Calculated properties

Crystal; Space group; Case; Method; Result
SmZn3; Pnma; -; r²SCAN; K0 75 GPa
Co2Ni5Pt; Pbam; -; r²SCAN; enthalpy of formation -0.03 eV atom⁻¹
Zr4Cu3Ga; Pmm2; -; r²SCAN; "ρλ product along the least favorable axis 33.2 ×10⁻¹⁶ Ω m²; transport spin polarization 6 %"
La5Ag2Au; I4/mcm; -; r²SCAN; "distance between nearest silver atoms 2.74 angstrom; shortest La–Ag distance 3.05 angstrom; shortest La–Au distance 3.26 angstrom"
Er2ReB6; Pbam; -; r²SCAN; "plasma energy 2.37 eV; root-mean-square Fermi velocity 3.56 ×10⁵ m/s; interconnect figure of merit ρλ 34.2 ×10⁻¹⁶ Ω m²; smallest intraband plasma frequency 1.31 eV; highest plasma frequency ωp in any direction 3.42 eV; resistivity–mean free path product along the best axis 16.5 ×10⁻¹⁶ Ω m²"
Ir2AgGa2; P4/mbm; recoil-free γ-ray resonance absorption by iridium-193; r²SCAN; isomer shift at Ir nuclei with respect to a metallic Ir absorber -0.66 mm/s
Pd5In2Bi; I4/mmm; -; r²SCAN; "imaginary dielectric function ε2 (interband only) at 0.5 eV 75; imaginary dielectric function ε2 (interband only) at 0.75 eV 45; imaginary dielectric function ε2 (interband only) at 1 eV 34; imaginary dielectric function ε2 (interband only) at 1.25 eV 28; imaginary dielectric function ε2 (interband only) at 1.5 eV 21; imaginary dielectric function ε2 (interband only) at 2 eV 13"
CaTi2WO8; C2/m; -; r²SCAN; cohesive energy including spin-orbit coupling 6.45 eV atom⁻¹
K3Ba2PaSe6; C2/m; -; r2SCAN+rVV10; "average net Bader charge per K atom 0.81 e; average net Bader charge per Ba atom 1.43 e; average net Bader charge per Pa atom 2.21 e; average net Bader charge per Se atom -1.25 e"
Zr5Nb2; I4/mmm; -; r²SCAN; D_calc 6.99 g/cm^3
GdPdPtIn; P63mc; -; r²SCAN; "volume-normalized absorption cross section of a small nanosphere in water (400–700 nm) 23 μm²/μm³; volume-normalized absorption cross section of a small nanosphere in water (700–1350 nm) 6.0 μm²/μm³"
ordered Cs0.125Rb0.5K0.375F; R-3m; -; r²SCAN; energy spacing of the two uppermost valence bands 0.00 eV
Sr3OsN3; Cmcm; -; r²SCAN; net magnetic moment μ 0.00 Bohr magnetons per atom
Li2VO2(PO4); Pna21; -; r2SCAN shifted to the HSE06 gap; "refractive index n along [100] at λ = 589 nm 1.89; refractive index nb at 589 nm 1.96; refractive index for 589 nm light polarised parallel to the c-axis 1.89"
Sc4PdZn2In; R-3m; -; r²SCAN; "imaginary dielectric function ε2 (interband only) at 3 eV 11; imaginary dielectric function ε2 (interband only) at 5 eV 10"
Sr3LaMn4O12; Im-3m; -; r2SCAN+U; enthalpy of formation -2.67 eV atom⁻¹